β-brass (CuZn)
functional: DFT-LDA
formation energy: -0.11 eV/atom
observed: formation enthalpy -23.45 kJ/mol (β′, 298 K)

GdPrIr<sub>2</sub>Al<sub>4</sub> (space group Immm)
functional: PBE+U
formation energy: -0.70 eV/atom

G-phase Hf<sub>6</sub>Co<sub>7</sub>Al<sub>16</sub>
functional: GGA-PBE
formation energy: -0.55 eV/atom

GeSn<sub>5</sub>N<sub>8</sub> (space group Pm)
functional: GGA-PBEsol
remark: doubtful: it includes the strain energy of another functional's geometry
formation energy: 0.18 eV/atom

CoAl2Cu (space group P-6m2)
functional: GGA-PBE
formation energy: -0.21 eV/atom

TaNbN<sub>2</sub> (space group P-6)
functional: revTPSS
remark: doubtful: it includes the strain energy of another functional's geometry
formation energy: -1.14 eV/atom

In<sub>3</sub>GaAsSb<sub>3</sub> (space group Pmm2)
functional: PET-OMat-S (machine-learned potential)
formation energy: -0.13 eV/atom

Mn<sub>2</sub>BiBr (space group P3m1)
functional: PET-OMat-S (machine-learned potential)
remark: doubtful: it relaxed to a cell whose proportions differ from the given one's by over 8%
formation energy: 0.18 eV/atom